We ran r2SCAN meta-GGA on RuIr3O8 (ruthenium iridium oxide) (Immm) (remark: may be too low, without LO-TO splitting) and found that its high-frequency edge of the phonon DOS is 761 1/cm.

We ran r2SCAN+U on LiFeSi2O6 clinopyroxene (P2_1/c) and found that its high-frequency edge of the phonon DOS is 1154 1/cm, its highest Γ-point LO phonon wavenumber is 1154 1/cm, its average phonon frequency is 483 1/cm, its Debye temperature Θ_D based on the mean phonon frequency ⟨ω⟩ is 927 K, its max. phononic bandgap width is 51 1/cm and its zero-point vibrational energy (ZPVE) is 89.8 meV per atom.

We ran r2SCAN meta-GGA on litidionite (KNaCuSi4O10) and found that its high-frequency edge of the phonon DOS is 1190 1/cm, its highest Γ-point LO phonon wavenumber is 1189 1/cm, its average phonon frequency is 470 1/cm, its Debye temperature Θ_D based on the mean phonon frequency ⟨ω⟩ is 902 K, its max. phononic bandgap width is 162 1/cm and its zero-point vibrational energy (ZPVE) is 87.4 meV per atom.

We ran r2SCAN+U on MnOF2 (P2_1/c) (remark: may be too low, without LO-TO splitting) and found that its high-frequency edge of the phonon DOS is 1355 1/cm.

When tetragonal InTe is calculated with r2SCAN+rVV10 (remark: has imaginary modes; may be too low, without LO-TO splitting), the high-frequency edge of the phonon DOS is 189 1/cm.

When GaAl3O6 (gallium aluminum oxide) (P-1) is calculated with r2SCAN meta-GGA, the high-frequency edge of the phonon DOS is 910 1/cm, the highest Γ-point LO phonon wavenumber is 910 1/cm, the average phonon frequency is 473 1/cm, the Debye temperature Θ_D based on the mean phonon frequency ⟨ω⟩ is 907 K, the max. phononic bandgap width is 0 1/cm and the zero-point vibrational energy (ZPVE) is 87.9 meV per atom.

We ran r2SCAN+rVV10 on SrNi(CN)4·5H2O (C2/m) and found that its high-frequency edge of the phonon DOS is 3783 1/cm, its average phonon frequency is 947 1/cm, its Debye temperature Θ_D based on the mean phonon frequency ⟨ω⟩ is 1816 K, its max. phononic bandgap width is 1156 1/cm, its zero-point vibrational energy (ZPVE) is 176.1 meV per atom and its specific heat capacity at constant volume c_V (T = 298 K) is 1.08 J/g·K.

We ran r2SCAN+rVV10 on AgHg2InTe4 (silver mercury indium telluride) (I-42m) (remark: may be too low, without LO-TO splitting) and found that its high-frequency edge of the phonon DOS is 171 1/cm.

We ran r2SCAN meta-GGA on α-Rh2O3 and found that its high-frequency edge of the phonon DOS is 642 1/cm, its highest Γ-point LO phonon wavenumber is 642 1/cm, its average phonon frequency is 413 1/cm, its Debye temperature Θ_D based on the mean phonon frequency ⟨ω⟩ is 792 K, its max. phononic bandgap width is 96 1/cm and its zero-point vibrational energy (ZPVE) is 76.8 meV per atom.

When Co3Cr4(PO4)6 (P-1) is calculated with r2SCAN+U, the high-frequency edge of the phonon DOS is 1262 1/cm, the highest Γ-point LO phonon wavenumber is 1259 1/cm, the average phonon frequency is 501 1/cm, the Debye temperature Θ_D based on the mean phonon frequency ⟨ω⟩ is 962 K, the max. phononic bandgap width is 235 1/cm and the zero-point vibrational energy (ZPVE) is 93.2 meV per atom.

When La2Ni2O5 (lanthanum nickel oxide) (P4_2/m) is calculated with r2SCAN+U, the high-frequency edge of the phonon DOS is 606 1/cm, the highest Γ-point LO phonon wavenumber is 606 1/cm, the average phonon frequency is 326 1/cm, the Debye temperature Θ_D based on the mean phonon frequency ⟨ω⟩ is 625 K, the max. phononic bandgap width is 0 1/cm and the zero-point vibrational energy (ZPVE) is 60.6 meV per atom.

We ran r2SCAN meta-GGA on BaPbSi2O6 (Cmcm) and found that its high-frequency edge of the phonon DOS is 1160 1/cm, its highest Γ-point LO phonon wavenumber is 1160 1/cm, its average phonon frequency is 418 1/cm, its Debye temperature Θ_D based on the mean phonon frequency ⟨ω⟩ is 801 K, its max. phononic bandgap width is 113 1/cm and its zero-point vibrational energy (ZPVE) is 77.7 meV per atom.